an independent-particle absorption spectrum (r2SCAN, shifted to HSE06's gap) predicts that BaSrCaSeO6 [F-43m] has an optical anisotropy Δn (589 nm) of 0.000, a refractive index at 589 nm of 1.91 and a calculated offset of the absorption edge above Eg of 0.80 eV.
an optimally tuned hybrid (PBE-based) predicts that TaNbCl8 [C2] has a tuned short-range exact-exchange admixture of 19.1 % and a Wannier spread Ω of the orbital used for tuning of 5.30 Å².
G0W0@r2SCAN (with r2SCAN's spin-orbit coupling added) gives KAsS2 [Cc] a calculated G0W0+SOC direct band gap of 4.20 eV and a calculated G0W0+SOC direct–fundamental gap difference of 0.08 eV.
r2SCAN+rVV10 predicts that Na3In5Si8O24 [C2] has an E_form of -2.60 eV/atom.
HSE gives Li5AgAs2 [I-42d] a calculated smallest valence-to-conduction band separation at the same k-point of 1.56 eV, a density ρ of 4.12 g/cm^3 and an energy above the lowest-energy combination of other phases of 21 meV atom⁻¹.
r2SCAN+rVV10 gives Cs4TeS5 [Pmn21] a cell volume per atom of 34.4 Å³ per atom.
r2SCAN, for the best-conducting or the mean polarisation predicts that MoBr2F2 [Cmmm] has a ħω_p of the lowest plasmon (most conductive polarisation or polarisation average) of 1.22 eV.
G0W0@r2SCAN gives LiAlSn2As4 [I-4] (gap: G0W0, wavelength: 589, thickness: 100) a one-shot GW gap Eg to which the spectrum is adjusted of 1.50 eV.
r²SCAN predicts that LiAlS2 [I-42d] has a calculated smallest valence-to-conduction band separation at the same k-point of 4.03 eV.
PBE, for the best-conducting or the mean polarisation gives BaMg2Pt2 [I4/mmm] (wavelength: 633, thickness: 10) a ħω_p of the lowest plasmon (most conductive polarisation or polarisation average) of 8.09 eV.
perturbation theory (r2SCAN) gives K2TiWN4 [I-4] (temperature: 300, bands: hse06, carriers: holes, doping: 19) a clamped-ion permittivity ε∞ used for AMSET transport calculations of 5.9.
r²SCAN predicts that MgPdAg [P63/mmc] has an E_form of -0.40 eV/atom.
a learned potential, harmonic, on a structure that the potential relaxed and DFT didn't predicts that Cs3Pb2F7 [Cmc21] has a wavenumber of the lowest-lying q = 0 optical phonon computed with an ML potential (negative for an unstable mode) of 19 1/cm, a maximum phonon frequency at Γ from a machine-learned interatomic potential (no NAC) of 417 1/cm, a phonon ω_min over cell-doubling q (ML potential, < 0 if imaginary) of 10 1/cm, a MLIP minimum phonon frequency ω_min (negative if imaginary, otherwise 0) of 0 1/cm, a highest phonon wavenumber calculated with a machine-learning force field of 418 1/cm and a mean phonon frequency ⟨ω⟩ (MLIP) of 135 1/cm.
r2SCAN+rVV10 predicts that AlOCl [Pmmn] has a net spin moment of 0.00 Bohr magnetons per atom.
r2SCAN+rVV10 gives SrPdCl6 [F-43m] an E_form of -1.43 eV/atom.
r²SCAN predicts that TlCrGeS4 [P2/m] has an E_form of -0.64 eV/atom.
r²SCAN gives ThOCl [P4/nmm] (remark: the magnetic order is undecided) a largest atomic magnetic moment of 0.06 μB, a saturation magnetization of 0.03 T, a magnitude of the spin polarisation P at the Fermi energy of 1 % and a min(E_non-FM) − EFM of 1 meV per magnetic atom.
r²SCAN gives Tl2Pd3Se4 [Fmmm] an ε∞ of 14.74.
r²SCAN gives KMn2AsSe [I4mm] a largest principal effective mass of holes of 46.04 m₀, a vertical energy spacing from the valence band edge to the next band below of 0.81 eV, a minimum energy separation to the next conduction band for states near the CBM of 0.06 eV and a minimum energy spacing between the highest and second-highest valence bands near the band edge of 0.43 eV.
r²SCAN predicts that LiPd4H4 [I4/m] has a r2SCAN plasma frequency of 4.56 eV, a r2SCAN resistivity of a square wire of width 8 nm at 300 K of 28.9 μΩ·cm, a ρph(77 K) from Ziman's formula with r2SCAN of 2.98 μΩ·cm, a temperature coefficient of resistivity (TCR) due to electron-phonon scattering at 300 K, calculated with r2SCAN of 0.519 % per K, a r2SCAN Drude scattering time τ at 300 K of 8.4 fs and a ρ_max/ρ_min over crystal directions of 1.96.
r2SCAN+rVV10 predicts that BiCl2F [Pnma] has a density ρ of 5.60 g/cm^3, an energy above the lowest-energy combination of other phases of 18 meV atom⁻¹ and a cohesive energy of 3.20 eV/atom.
HSE gives Mg2ZnAs2 [P3m1] a cell volume per atom of 20.2 Å³ per atom.
GGA-PBEsol predicts that delafossite LaCuO2 (temperature: 300) has a lattice thermal conductivity along the most conductive direction at 300 K from the Boltzmann transport equation with PBEsol of 17.22 W/m·K, a smallest eigenvalue of κ_lat (PBEsol, phonon BTE, T = 300 K) of 11.15 W/m·K, a max/min anisotropy ratio of κ_lat at 300 K from Boltzmann transport calculations using the PBEsol functional of 1.54, a directionally averaged isotopically pure lattice thermal conductivity κ_lat at 300 K from the Boltzmann transport equation with the PBEsol functional of 13.22 W/m·K, a mean relative phonon linewidth at 300 K (BTE, PBEsol) of 2.8 % and a Λ50 (PBEsol phonon BTE, 300 K) of 126.5 nm.
r2SCAN+rVV10 gives TlBa2BiS4 [P2/c] a cell volume per atom of 29.9 Å³ per atom.
r2SCAN+rVV10 predicts that K2ZnSn [Cmcm] has a net spin moment of 0.00 Bohr magnetons per atom.
LDA gives TaWB2 [Amm2] a cell volume per atom of 10.5 Å³ per atom.
anisotropic Eliashberg theory in PBEsol gives Sc2Tl2C [P-3m1] a superconducting transition temperature from anisotropic Eliashberg theory of 0.0 K.
r²SCAN predicts that Li2Pd [P-3m1] (spin polarisation off) has a density ρ of 4.79 g/cm^3, a cohesive energy of 2.77 eV/atom and a Fermi-level density of states of 0.229 per eV per atom.
r2SCAN, of the electrons alone, at long wavelengths gives Rb2P3 [Fmmm] a birefringence Δn of 0.307 and a refractive index n of 2.105.
HSE06+D3 gives BiInSe2S [R3m] a cell volume per atom of 24.6 Å³ per atom.
r²SCAN predicts that SrGa2 [P6/mmm] has a net spin moment of 0.00 Bohr magnetons per atom.
r2SCAN, of the electrons alone, at long wavelengths predicts that K2Na(BF4)3 [P213] has a birefringence Δn of 0.000 and a refractive index n of 1.288.